DFT results

r2SCAN+rVV10 predicts that KAl2(PO4)2(OH)·4H2O in Pba2 has a magnitude of C_Q(Al) of 4.69 MHz, a highest NQR transition frequency for Al of 1.37 MHz, a V_zz(P) of -0.56 ×10²¹ V/m² and a η_Q(P) of 0.82.

r2SCAN meta-GGA predicts that Zr4FePt in I422 has a distance between the nearest iron and platinum atoms of 2.66 Å and a distance between the nearest zirconium and iron atoms of 2.84 Å.

r2SCAN meta-GGA predicts that the 119Sn Mössbauer resonance in La2AgAu3Sn4 in P-4m2 has a mean IS (vs. CaSnO3 or SnO2) of 1.90 mm/s.

r2SCAN meta-GGA predicts that CaGe(BO3)2 in C2/c has an elastic stiffness C46 of 21.7 GPa.

r2SCAN meta-GGA predicts that Ag7TaS6 in Cm has a m_e* of 0.31 m₀.

r2SCAN meta-GGA predicts that Ca3Mn2Cu2As4 in P-3m1 has an E_above_hull of 1 meV/atom, an E_coh per atom of 3.84 eV/atom and a calculated density of 4.82 g cm⁻³.

r2SCAN+U gives Zn2NiMn3O8 in C2/m an elastic stiffness C44 of 67.7 GPa, an elastic stiffness C55 of 56.3 GPa, an elastic stiffness C66 of 73.9 GPa, an elastic stiffness C15 of -15.8 GPa, an elastic stiffness C25 of 26.2 GPa and an elastic stiffness C35 of 3.0 GPa.

r2SCAN+rVV10 gives KLaTeS in R3m a mean net atomic charge of K from Bader analysis of 0.80 e, a mean net atomic charge of La from Bader analysis of 1.83 e, a mean net atomic charge of Te from Bader analysis of -1.25 e and a mean net atomic charge of S from Bader analysis of -1.38 e.